Computed values

r²SCAN predicts that Ca3AuN (space group Pnma, orthorhombic) has a field gradient Vzz (Au) of 3.11 ×10²¹ V/m², a field gradient's asymmetry (Au) of 0.86, a quadrupole coupling size (Au) of 41.1 MHz and a highest NQR line (Au) of 23.0 MHz. r²SCAN + spin-orbit coupling gives Hf4VSn3 (space group I4/mcm) an orbital moments (spins along c, V) of -0.140 μB.